Relaxed structures from a DFT study of an ordered monolayer of the amine C6H7N (R-NH2 → RNH2*, R = phenyl) on bare Pt(111)

They can include metastable forms, forms that only their symmetry keeps from distorting, and reference structures, such as a clean host or a free molecule. Many lattices were held, and may come from another functional. Learned potentials proposed many of the starting structures, and made any amorphous part.

A slab (12 C, 14 H, 2 N and 24 Pt atoms), relaxed in rev-vdW-DF2 with the first 12 atoms held:
52
Lattice="-8.3268 0 0 0 -4.8075 0 0 0 30" pbc="T T F"
Pt -5.551 -3.205 1
Pt -2.776 -3.205 1
Pt 0 -3.205 1
Pt -6.939 -0.801 1
Pt -4.163 -0.801 1
Pt -1.388 -0.801 1
Pt -6.939 -4.006 3.266
Pt -4.163 -4.006 3.266
Pt -1.388 -4.006 3.266
Pt -5.551 -1.603 3.266
Pt -2.776 -1.603 3.266
Pt 0 -1.603 3.266
Pt 0 -4.802 5.522
Pt -6.933 -2.407 5.521
Pt -1.385 -2.393 5.536
Pt -2.786 -4.805 5.581
Pt -4.15 -2.386 5.564
Pt -5.529 -0.004 5.56
Pt -8.309 -3.188 7.845
Pt -5.54 -3.169 7.814
Pt -6.945 -0.792 7.814
Pt -2.73 -3.18 7.852
Pt -1.344 -0.776 7.864
Pt -4.119 -0.761 7.978
H -6.469 -4.4 9.833
N -4.182 -0.939 10.139
H -4.833 -1.738 10.224
H -1.026 -1.793 10.337
H -3.249 -1.275 10.464
C -5.853 -4.025 10.664
C -4.645 -4.659 10.966
H -1.817 -3.048 11.13
H -7.241 -2.468 11.17
N -1.549 -2.063 11.183
C -6.311 -2.967 11.448
H -8.261 -4.799 11.529
C -3.93 -4.272 12.103
H -3.011 -4.803 12.375
C -1.004 -1.648 12.408
C -0.172 -0.518 12.459
C -5.598 -2.57 12.581
C -4.423 -3.243 12.914
H -5.967 -1.753 13.204
H -1.87 -3.241 13.582
C -1.288 -2.323 13.606
H -7.291 -4.041 13.685
C -7.954 -0.098 13.671
H -3.883 -2.954 13.817
C -0.765 -1.876 14.819
C -8.253 -0.762 14.862
H -0.995 -2.431 15.732
H -7.829 -0.42 15.808

A slab (12 C, 14 H, 2 N and 24 Pt atoms), relaxed in rev-vdW-DF2 with the first 12 atoms held:
52
Lattice="-1.3878 7.2112 0 -5.5512 0 0 0 0 30" pbc="T T F"
Pt -5.551 1.603 1
Pt -2.776 1.603 1
Pt -4.163 4.006 1
Pt -1.388 4.006 1
Pt -5.551 6.41 1
Pt -2.776 6.41 1
Pt -4.163 0.801 3.266
Pt -1.388 0.801 3.266
Pt -5.551 3.205 3.266
Pt -2.776 3.205 3.266
Pt -4.163 5.609 3.266
Pt -1.388 5.609 3.266
Pt -5.567 4.768 5.528
Pt -2.797 4.773 5.537
Pt -1.407 7.182 5.539
Pt -4.16 2.36 5.583
Pt -1.41 2.368 5.557
Pt -4.185 7.185 5.555
Pt -5.62 6.344 7.845
Pt -2.827 6.348 7.824
Pt -5.628 1.55 7.858
Pt -4.245 3.971 7.869
Pt -1.44 3.955 7.854
Pt -2.884 1.58 7.961
H -2.607 4.913 10.018
H -2.864 0.196 10.085
N -2.592 1.19 10.098
H -1.561 1.208 10.088
N -2.482 5.699 10.668
H -4.91 4.643 10.76
H -1.497 5.911 10.826
H -5.03 0.883 11.149
C -3.095 1.819 11.283
H -1.253 2.873 11.635
C -4.621 5.181 11.673
C -4.364 1.493 11.77
C -3.344 5.765 11.753
C -2.237 2.619 12.041
H -6.454 4.785 12.706
C -5.474 5.252 12.77
C -2.981 6.45 12.927
H -1.992 6.902 12.989
C -4.729 1.9 13.052
C -2.611 3.013 13.325
H -5.709 1.633 13.449
C -3.85 2.642 13.842
H -1.923 3.596 13.941
C -5.104 5.907 13.948
C -3.849 6.514 14.013
H -5.793 5.955 14.795
H -4.139 2.944 14.85
H -3.539 7.046 14.917

A slab (12 C, 14 H, 2 N and 24 Pt atoms), relaxed in rev-vdW-DF2 with the first 12 atoms held:
52
Lattice="-8.3268 0 0 0 -4.8075 0 0 0 30" pbc="T T F"
Pt -5.551 -3.205 1
Pt -2.776 -3.205 1
Pt 0 -3.205 1
Pt -6.939 -0.801 1
Pt -4.163 -0.801 1
Pt -1.388 -0.801 1
Pt -6.939 -4.006 3.266
Pt -4.163 -4.006 3.266
Pt -1.388 -4.006 3.266
Pt -5.551 -1.603 3.266
Pt -2.776 -1.603 3.266
Pt 0 -1.603 3.266
Pt -4.156 -2.453 5.536
Pt -1.393 -2.452 5.546
Pt -8.32 -0.048 5.546
Pt -5.556 -0.049 5.536
Pt -6.942 -2.429 5.571
Pt -2.771 -0.026 5.571
Pt -5.546 -3.349 7.83
Pt -4.164 -0.946 7.831
Pt -2.788 -3.401 7.93
Pt -0.009 -3.354 7.851
Pt -6.922 -0.997 7.931
Pt -1.374 -0.95 7.85
H -7.766 -4.728 9.996
H -1.935 -2.329 9.992
H -6.127 -4.554 10.08
N -2.821 -2.855 10.092
H -3.572 -2.147 10.082
N -6.882 -0.451 10.092
H -8.215 -2.723 10.563
H -1.489 -0.32 10.562
C -2.84 -3.63 11.296
C -6.862 -1.226 11.296
C -2.039 -4.764 11.441
C -7.663 -2.361 11.442
H -5.479 -4.689 12.253
H -4.22 -2.283 12.255
C -3.59 -3.165 12.381
C -6.109 -0.763 12.379
C -7.744 -2.988 12.686
C -1.956 -0.583 12.686
H -0.056 -3.862 12.808
H -1.318 -1.458 12.807
C -3.496 -3.789 13.624
C -6.202 -1.388 13.622
C -7.03 -2.498 13.783
C -2.668 -0.093 13.784
H -4.073 -3.397 14.466
H -5.622 -0.997 14.463
H -7.114 -2.996 14.753
H -2.583 -0.589 14.754

A slab (12 C, 14 H, 2 N and 28 Pt atoms), relaxed in rev-vdW-DF2 with the first 14 atoms held:
56
Lattice="-9.7146 -2.4037 0 0 -4.8075 0 0 0 30" pbc="T T F"
Pt -6.939 -5.609 1
Pt -4.163 -5.609 1
Pt -8.327 -3.205 1
Pt -5.551 -3.205 1
Pt -2.776 -3.205 1
Pt 0 -3.205 1
Pt -1.388 -0.801 1
Pt -8.327 -6.41 3.266
Pt -6.939 -4.006 3.266
Pt -4.163 -4.006 3.266
Pt -1.388 -4.006 3.266
Pt -5.551 -1.603 3.266
Pt -2.776 -1.603 3.266
Pt 0 -1.603 3.266
Pt -0.029 -4.78 5.526
Pt -6.961 -2.378 5.547
Pt -1.419 -2.372 5.534
Pt -8.332 -4.791 5.554
Pt -5.582 -4.793 5.552
Pt -2.809 -4.768 5.555
Pt -4.173 -2.383 5.576
Pt -5.629 -3.155 7.846
Pt -8.43 -3.145 7.838
Pt -0.084 -3.144 7.83
Pt -1.452 -0.731 7.837
Pt -7.05 -5.533 7.914
Pt -4.246 -5.534 7.87
Pt -2.872 -3.107 7.927
H -6.799 -2.163 9.941
N -6.858 -5.948 10.091
N -2.486 -3.26 10.121
H -1.465 -3.124 10.108
H -2.686 -4.266 10.219
H -5.907 -5.606 10.271
H -9.186 -2.351 10.589
H -4.935 -3.608 10.948
C -7.777 -5.609 11.121
C -3.131 -2.483 11.119
C -8.947 -6.357 11.3
C -4.432 -2.814 11.507
H -1.436 -1.2 11.458
C -2.46 -1.435 11.762
H -6.551 -4.021 11.865
C -7.469 -4.581 12.014
C -0.038 -3.686 12.404
H -0.93 -4.284 12.565
C -5.043 -2.137 12.561
C -3.085 -5.565 12.813
H -6.058 -2.392 12.873
C -8.287 -4.317 13.11
C -4.372 -1.108 13.223
C -9.435 -5.08 13.317
H -2.572 -4.756 13.336
H -8.024 -3.513 13.803
H -4.853 -5.381 14.044
H -0.369 -2.485 14.174

A slab (12 C, 14 H, 2 N and 28 Pt atoms), relaxed in rev-vdW-DF2 with the first 14 atoms held:
56
Lattice="-9.7146 -2.4037 0 0 -4.8075 0 0 0 30" pbc="T T F"
Pt -6.939 -5.609 1
Pt -4.163 -5.609 1
Pt -8.327 -3.205 1
Pt -5.551 -3.205 1
Pt -2.776 -3.205 1
Pt 0 -3.205 1
Pt -1.388 -0.801 1
Pt -8.327 -6.41 3.266
Pt -6.939 -4.006 3.266
Pt -4.163 -4.006 3.266
Pt -1.388 -4.006 3.266
Pt -5.551 -1.603 3.266
Pt -2.776 -1.603 3.266
Pt 0 -1.603 3.266
Pt -8.324 -4.808 5.532
Pt -6.937 -2.412 5.53
Pt -1.385 -2.409 5.532
Pt 0.001 0 5.532
Pt -5.537 -4.811 5.558
Pt -2.786 -4.814 5.563
Pt -4.161 -2.387 5.587
Pt -6.962 -5.627 7.824
Pt -5.574 -3.217 7.845
Pt -2.75 -3.217 7.844
Pt -1.36 -0.809 7.836
Pt -9.709 -5.621 7.856
Pt -8.328 -3.218 7.856
Pt -4.168 -5.633 7.968
N -4.196 -5.431 10.115
H -7.445 -4.891 10.135
H -3.627 -4.58 10.23
H -1.647 -1.418 10.284
H -5.18 -5.202 10.388
H -8.563 -2.143 10.59
C -2.323 -1.972 10.95
C -3.688 -1.677 10.95
N -7.001 -4.842 11.067
H -6.91 -3.86 11.341
C -8.41 -6.74 11.658
H -0.769 -3.205 11.778
C -1.832 -2.963 11.797
C -4.555 -2.37 11.802
H -5.615 -2.116 11.817
C -7.626 -5.637 12.038
H -9.667 -3.548 12.321
C -9.039 -2.712 12.632
C -2.687 -3.653 12.66
C -4.05 -3.348 12.662
H -2.289 -4.427 13.321
H -4.727 -3.879 13.335
C -7.446 -5.372 13.407
H -6.84 -4.517 13.714
C -8.89 -2.423 13.989
C -8.079 -6.158 14.369
H -9.387 -3.039 14.741
H -7.942 -5.921 15.427

A slab (12 C, 14 H, 2 N and 28 Pt atoms), relaxed in rev-vdW-DF2 with the first 14 atoms held:
56
Lattice="-5.5512 -4.8075 0 1.3878 -7.2112 0 0 0 30" pbc="T T F"
Pt -4.163 -10.416 1
Pt -2.776 -8.012 1
Pt 0 -8.012 1
Pt -4.163 -5.609 1
Pt -1.388 -5.609 1
Pt -2.776 -3.205 1
Pt 0 -3.205 1
Pt -4.163 -8.814 3.266
Pt -1.388 -8.814 3.266
Pt -2.776 -6.41 3.266
Pt 0 -6.41 3.266
Pt -4.163 -4.006 3.266
Pt -1.388 -4.006 3.266
Pt 0 -1.603 3.266
Pt -4.15 -7.171 5.542
Pt -1.36 -7.17 5.528
Pt 0.03 -4.778 5.547
Pt -1.38 -2.367 5.521
Pt -4.135 -11.986 5.597
Pt -2.777 -9.594 5.57
Pt -2.769 -4.777 5.566
Pt -2.7 -7.919 7.811
Pt 0.01 -3.122 7.829
Pt -4.114 -10.275 7.949
Pt 0.029 -7.947 7.869
Pt -4.119 -5.518 7.931
Pt -1.346 -5.534 7.856
Pt -2.711 -3.114 7.865
H -3.115 -6.665 9.982
N -4.334 -10.438 10.118
H -4.756 -6.916 10.112
H -3.891 -11.36 10.228
H -1.915 -9.271 10.187
N -4.016 -6.203 10.185
H 0.2 -5.77 10.199
C -3.841 -9.534 11.13
C -2.54 -9.029 11.057
H -2.066 -4.665 11.111
C -4.015 -5.523 11.424
C -2.893 -4.784 11.82
H -0.446 -1.387 11.941
H -1.052 -7.803 12.013
C -2.059 -8.222 12.089
C -4.647 -9.237 12.235
C -5.131 -5.61 12.269
H -0.102 -4.852 12.3
C -2.865 -4.203 13.086
C -2.849 -7.941 13.206
C -4.146 -8.452 13.275
H -1.988 -3.627 13.396
C -5.102 -5.004 13.522
C -3.96 -4.316 13.947
H -2.469 -7.302 14.006
H -4.776 -8.234 14.141
H 0.967 -7.487 14.181
H -3.936 -3.845 14.931

A slab (6 C, 7 H, 1 N and 16 Pt atoms), relaxed in rev-vdW-DF2 with the first 8 atoms held:
30
Lattice="-5.5512 0 0 0 -4.8075 0 0 0 30" pbc="T T F"
Pt -2.776 -3.205 1
Pt 0 -3.205 1
Pt -4.163 -0.801 1
Pt -1.388 -0.801 1
Pt -4.163 -4.006 3.266
Pt -1.388 -4.006 3.266
Pt -2.776 -1.603 3.266
Pt 0 -1.603 3.266
Pt -1.383 -2.427 5.53
Pt -4.163 -2.419 5.563
Pt -5.536 -0.027 5.56
Pt -2.781 -0.027 5.552
Pt -2.757 -3.23 7.835
Pt -0.02 -3.237 7.862
Pt -4.168 -0.816 7.934
Pt -1.384 -0.839 7.853
N -4.134 -1.084 10.12
H -3.397 -1.804 10.162
H -1.917 -4.411 10.261
H -5.035 -1.549 10.288
C -2.663 -4.151 11.024
C -3.889 -0.021 11.045
H -1.463 -2.611 11.925
C -4.857 -4.486 11.992
C -2.418 -3.141 11.956
H -0.258 -0.216 12.011
C -4.602 -3.476 12.924
C -3.381 -2.799 12.911
H -3.186 -1.999 13.629
H -5.361 -3.226 13.669

A slab (6 C, 7 H, 1 N and 16 Pt atoms), relaxed in rev-vdW-DF2 with the first 8 atoms held:
30
Lattice="2.7756 4.8075 0 -2.7756 4.8075 0 0 0 30" pbc="T T F"
Pt 0 1.603 1
Pt -1.388 4.006 1
Pt 1.388 4.006 1
Pt 0 6.41 1
Pt 0 3.205 3.266
Pt -1.388 5.609 3.266
Pt 1.388 5.609 3.266
Pt 0 8.012 3.266
Pt 2.749 4.832 5.547
Pt 1.367 2.429 5.55
Pt -0.006 4.825 5.561
Pt 1.365 7.239 5.556
Pt -1.447 4.068 7.85
Pt -0.054 1.664 7.866
Pt 1.311 4.086 7.924
Pt -0.054 6.474 7.864
N 1.586 3.873 10.124
H -1.078 7.654 10.11
H -0.263 9.11 10.236
H -0.846 2.882 10.525
C 0.655 4.316 11.109
C -0.581 3.672 11.238
H 1.962 5.855 11.873
C 0.994 5.36 11.975
C -1.45 4.057 12.259
H 0.371 8.351 12.374
C 0.114 5.739 12.991
C -1.111 5.089 13.139
H 0.403 6.531 13.685
H -1.798 5.378 13.939

A slab (6 C, 7 H, 1 N and 16 Pt atoms), relaxed in rev-vdW-DF2 with the first 8 atoms held:
30
Lattice="-5.5512 0 0 0 -4.8075 0 0 0 30" pbc="T T F"
Pt -2.776 -3.205 1
Pt 0 -3.205 1
Pt -4.163 -0.801 1
Pt -1.388 -0.801 1
Pt -4.163 -4.006 3.266
Pt -1.388 -4.006 3.266
Pt -2.776 -1.603 3.266
Pt 0 -1.603 3.266
Pt -1.369 -2.451 5.543
Pt -2.76 -0.053 5.532
Pt -4.157 -2.457 5.554
Pt -5.533 -0.034 5.586
Pt -2.736 -3.322 7.845
Pt -5.502 -3.338 7.93
Pt -4.106 -0.917 7.865
Pt -1.37 -0.909 7.859
N -0.193 -3.074 10.114
H -0.212 -2.043 10.09
H -1.153 -3.425 10.231
H -3.338 -2.098 10.679
C -4.846 -3.586 11.094
C -3.617 -2.95 11.31
H -0.64 -0.352 11.703
C -5.222 -4.681 11.879
C -2.796 -3.391 12.348
H -1.855 -2.871 12.551
C -4.388 -0.312 12.908
C -3.173 -4.473 13.149
H -4.69 -1.162 13.524
H -2.525 0 13.963
